DFT results

Fe2Co4AlSi (space group P4/mmm), double counting: fixed, kelvin: 600
functional: PBEsol+DMFT at 600 K with a fixed double counting
magnetic ions' share of the states at the poorer edge of the gap by DMFT, taken as 0 if there is no gap or a wide band sets it: 0.0 %

barium yttrium manganese oxide (Ba<sub>2</sub>Y<sub>2</sub>Mn<sub>4</sub>O<sub>11</sub>) (space group No. 65)
functional: PBEsol+DMFT at 600 K
magnetic ions' share of the states at the poorer edge of the gap by DMFT, taken as 0 if there is no gap or a wide band sets it: 66 %
mean lasting moment of the Mn atoms by DMFT: 3.8 μB